Within LDA, cubic MgZrCo₂ [Fm3̄m] (remark: doubtful: it includes the strain energy of another functional's geometry) is found to have an enthalpy of formation of -0.09 eV/atom.

Within r²SCAN+SOC, trigonal Sc₃Ru₂Ir [P3̄m1] (remark: doubtful: it includes the strain energy of another functional's geometry) is found to have an enthalpy of formation of -0.80 eV/atom.

Within r²SCAN+D3(BJ), a neutral native gold interstitial (Auᵢ) in monoclinic Au₃In₄ [C2/m] (28 atoms/cell) is found to have a density of states within about 0.4 eV of the Fermi energy of 0.328 states/eV per atom.

A (110)-oriented surface of monoclinic CsNaMgO₂ [C2/c] (10.0 Å thick) was studied in LDA (remark: doubtful: it includes the strain energy of another functional's geometry), where its surface formation energy equals 0.55 J/m².

A (100)-oriented surface of tetragonal ScZrSi [P4/nmm] (16.0 Å thick) was studied in SOGGA (remark: doubtful: it includes the strain energy of another functional's geometry), where its surface formation energy equals 1.76 J/m².

Within PBEsol, tetragonal Au₂Cu₃ [I4/mmm] is found to have a density of states within about 0.2 eV of the Fermi energy of 0.302 states/eV per atom.

monoclinic SrAgAuSnSe₄ [C2] was studied in HSE06, where its mean atomic volume equals 28.7 A^3/atom.

Within MS-B86bl, a (001)-oriented surface of orthorhombic Sc₃Se₂S [Immm] (17.1 Å thick) (remark: doubtful: it includes the strain energy of another functional's geometry) is found to have a surface formation energy of 0.59 J/m².

orthorhombic V₂ZnHg₃Ga₂ [Fmmm] was studied in PET-OMat-S (machine-learned potential), where its mean atomic volume equals 17.4 A^3/atom.

Within PBEsol, tetragonal Cs₂SCl₄Br₂ [I4/mmm] is found to have a hole eff. mass (directional harmonic avg.) of 2.066 m0, a polycrystalline shear modulus in the Voigt-Reuss-Hill approximation of 6.71 GPa, a Young's modulus (Voigt–Reuss–Hill average) of 16.92 GPa, a C11 of 23.03 GPa and a C12 of 5.90 GPa.

Within r²SCAN, a (100)-oriented surface of tetragonal SrHfPt [P4/nmm] (9.3 Å thick) is found to have a mean distance to the closest neighbouring atom of 2.813 Å, a distance between the top and bottom atomic planes of the slab of 7.273 Å and a separation of the closest pair of atoms of 2.531 Å.

Te substituting for Br in FrMnBr3 [P63/mmc] (1 in 18) was studied in DD-r²SCANH (remark: not the ground state), where its calculated maximum bandgap in the neighbourhood of the Fermi energy equals 2.535 eV, its calculated HOMO-LUMO gap equals 1.950 eV, its total spin magnetic moment of the cell equals 29 Bohr magnetons and its largest atomic spin magnetic moment equals 4.602 Bohr magnetons.

Within PBEsol, a lead substitutional on platinum (Pb_Pt) in orthorhombic NbPt₂ [Immm] (1/18 substitution) is found to have a density of states within about 0.4 eV of the Fermi energy of 0.522 states/eV per atom.

A gallium substitutional on zinc (Ga_Zn) in monoclinic Zn₂HfO₄ [C2/m] (1/10 substitution) was studied in r²SCAN, where its calculated maximum bandgap in the neighbourhood of the Fermi energy equals 3.216 eV and its calculated HOMO-LUMO gap equals 0.000 eV.

Within PBEsol+DMFT, a (010)-cut slab of V₂FePt₃ (film thickness ca. 11 Å, Miller indices {110} referred to the underlying tetragonal lattice) (remark: not the ground state) is found to have a calculated bandgap of 0.00 eV.

Within PBEsol, the (100) surface of MgZnO2 [P-4m2] (8.1 Å film) is found to have a surface formation energy of 1.22 J/m².

Within PBEsol, hexagonal TaWGe [P6̄2m] is found to have a mean atomic volume of 15.7 A^3/atom.

Within PBEsol+DMFT, a (0001)-oriented surface of trigonal Ru₂IrO₆ [P3̄m1] (8.2 Å thick) is found to have a calculated bandgap of 0.00 eV.

Within r²SCAN, monoclinic V₇PbAl₄C₄ [Cm] (pair in the far arrangement) (remark: doubtful: it includes the strain energy of another functional's geometry) is found to have a defect–defect interaction energy (negative if attractive) of -0.671 eV.

Within PBEsol, a neutral missing oxygen atom (v_O) in tetragonal calcium squarate [I4₁/amd] (36-atom supercell, elemental reference states) is found to have a formation enthalpy of 4.48 eV.

Within AM05, a (010)-oriented surface of monoclinic InAl₂As₃ [Cc] (6.2 Å thick) (remark: doubtful: it includes the strain energy of another functional's geometry) is found to have a surface formation energy of 0.69 J/m².

Within r²SCAN, a silver substitutional on gold (Ag_Au) in cubic BaAu₄Bi [F4̄3m] (1/16 substitution) is found to have a density of states within about 0.4 eV of the Fermi energy of 0.309 states/eV per atom.

Within PBEsol, orthorhombic In₃GaAlSb₅ [Imm2] is found to have an elastic-constant Debye temperature T_D of 217.3 K.

A titanium substitutional on cadmium (Ti_Cd) in chalcopyrite cadmium silicon phosphide (1/10 substitution) was studied in SevenNet-0 (machine-learned potential), where its ΔE_sub equals -0.91 eV.